| crystal | system | theory | remark | result |
|---|---|---|---|---|
| hexagonal La2O3(0001) hydroxylated to 10.0 OH groups/nm² | C atom (in C8H24N4Ta; bonded to 3 H and N; one of 8 alike) of the adsorbed product of the step O-H* + Ta(NMe2)5 → O-Ta(NMe2)4* + HNMe2, 0.83 nm⁻² coverage | r2SCAN+rVV10 | one of several forms of this termination; the surface is metastable, as it has a lower form; the product may have lower forms | carbon–hydrogen bond length 1.10 angstrom; carbon–nitrogen bond length 1.45 angstrom; height above the topmost non-hydrogen atom of the adsorbate-free surface 4.1 angstrom |
| hydroxylated monoclinic ZrO2(-111), with 4.5 bridging OH per nm² | C atom (bonded to 3 H and N; C-N 1.45 Å) of intact adsorbed Zr(NEtMe)4, coverage 0.75 per nm² | r2SCAN+rVV10 | a bond of the surface opens | carbon–hydrogen bond length 1.10 angstrom; height above the topmost non-hydrogen atom of the adsorbate-free surface 3.9 angstrom |
| clean TiN(100) | C atom (in C9H21O3Ti; bonded to H, O and 2 C; one of 3 alike) of the adsorbed product of the step Ti(OiPr)4 → Ti(OiPr)3* + OiPr*, 0.86 nm⁻² coverage | r2SCAN+rVV10 | not fully relaxed in its magnetic state; the product may have lower forms | carbon–hydrogen bond length 1.10 angstrom; carbon–oxygen bond length 1.43 angstrom; bond length d(C-C) 1.52 angstrom; height above the topmost non-hydrogen atom of the adsorbate-free surface 3.2 angstrom |
| α-cristobalite SiO2(101) with 4.9 Q³ silanols/nm² | C atom (in a molecule with no bond to the surface; bonded to 2 H, C and Si) of intact adsorbed Si(nPr)(OMe)3, 0.61 nm⁻² coverage | r2SCAN+rVV10 | - | carbon–hydrogen bond length 1.10 angstrom; bond length d(C-C) 1.53 angstrom; carbon–silicon bond length 1.85 angstrom; height above the topmost non-hydrogen atom of the adsorbate-free surface 3.9 angstrom |